Simulation summary

| Crystal | Symmetry | Functional | Alloy formation enthalpy from the C2 parent compounds Sn2Si3Ge5 and Pb2Si3Ge5 [meV atom⁻¹] |
|---|---|---|---|
| SnPbSi3Ge5 | P1 | PBEsol | 0.895 |